Computed values

Q: What does PBEsol give for CePt (R3̄m, #166)?
A: The density of states within about 0.2 eV of the Fermi level is 1.503 states/eV per atom, the mean Fermi velocity is 3.632 10⁵ m/s and the energy relative to the Cmcm structure is 571.0 meV/atom.

Q: What does HSE06+D3 give for C6H18SSi2 (C2/c)?
A: The mean electron mass is 0.55 m_e.

Task: estimate the LDA result for Rn (Fm3̄m, #225).
Answer: mean electron mass 0.25 m_e

Task: estimate the r2SCAN result for Ti4Ru2Fe4Ir2Zn3Ga (Fmm2) (at 6 GPa).
Answer: volume 13 Å³/atom

Task: estimate the PBEsol+DMFT result for RhCo₃C (Pm3̄m, #221) (same cell size and shape as RhCo₃N).
Answer: largest lasting moment of a d shell in the paramagnet 0.504 μB, largest instantaneous moment of a d shell 1.552 μB and mass enhancement of the quasiparticles 1.832

Q: What does PBEsol give for TaWN2 (P-3m1)?
A: The energy of formation is -0.8 eV/atom.

Q: What does M06-SX give for Mn2Ga2S5 (P-3m1) (spins ferromagnetic)?
A: The largest spin moment on one atom is 4.552 μB.

Task: estimate the PBEsol result for TaWMo₄RhIr (Pmm2, #25).
Answer: density of states within about 0.2 eV of the Fermi level 1.135 states/eV per atom